First-principles data

beta-cristobalite SiO2 (I-42d), Ge substituting for O, 1 in 16; r2SCAN+D3(BJ)-ATM; calculated largest eigenvalue gap in the neighborhood of the Fermi level 2.475 eV; calculated E_LUMO − E_HOMO 1.498 eV; vs observed: undoped SiO2 (amorphous, fused silica): band gap 9.0 eV (298 K)
InGa₃Al₄As₈ (Pm), neutral As vacancy (site 6 of 8), 64-atom host supercell; DD-RSH-CAM; calculated largest eigenvalue gap in the neighborhood of the Fermi level 0.660 eV; cell spin magnetic moment 1 μ_B; largest atomic spin magnetic moment 0.120 μ_B
MgCdHgS3 (P3m1), Ga substituting for Hg (site 2 of 2), 1 in 6; mTASK (remark: doubtful: the moment doesn't fit the electron count, so bands are partly filled on this k-mesh); calculated largest eigenvalue gap in the neighborhood of the Fermi level 1.270 eV; calculated E_LUMO − E_HOMO 0.000 eV
HfGe₃O₈ (C2/m), neutral H interstitial, 36-atom host supercell; HSE; calculated largest eigenvalue gap in the neighborhood of the Fermi level 3.900 eV; calculated E_LUMO − E_HOMO 0.000 eV